When InY2Zn6 (space group P-3m1, #164) is calculated with r²SCAN, the mean Bader charge (Y) is 1.58 e, the mean Bader charge (Zn) is -0.45 e and the mean Bader charge (In) is -0.47 e. We ran r²SCAN on Au3Ge2 (space group P-1, #2) and found that its mean Bader charge (Au) is -0.32 e and its mean Bader charge (Ge) is 0.48 e. We ran r²SCAN on Mo3P (space group I-42m) and found that its mean Bader charge (Mo) is 0.41 e and its mean Bader charge (P) is -1.22 e. We ran r²SCAN on As4Co6Hf (space group P-6m2, #187) and found that its mean Bader charge (Hf) is 1.78 e, its mean Bader charge (Co) is 0.09 e and its mean Bader charge (As) is -0.58 e. When TlCrBrCl2 (space group P4/mmm) is calculated with r2SCAN+U+rVV10, the mean Bader charge (Tl) is 0.77 e, the mean Bader charge (Cr) is 1.35 e, the mean Bader charge (Br) is -0.66 e and the mean Bader charge (Cl) is -0.73 e. When O5PdSe2 (space group C2/c, #15) is calculated with r2SCAN+rVV10, the mean Bader charge (Pd) is 0.99 e, the mean Bader charge (Se) is 2.12 e and the mean Bader charge (O) is -1.05 e. We ran r²SCAN on CaCoSn2 (space group Cmcm, #63) and found that its mean Bader charge (Ca) is 1.35 e, its mean Bader charge (Co) is -0.63 e and its mean Bader charge (Sn) is -0.36 e. We ran r²SCAN on K3O6Sc2Tl (space group C2/m, #12) and found that its mean Bader charge (K) is 0.81 e, its mean Bader charge (Tl) is 1.48 e, its mean Bader charge (Sc) is 2.08 e and its mean Bader charge (O) is -1.35 e.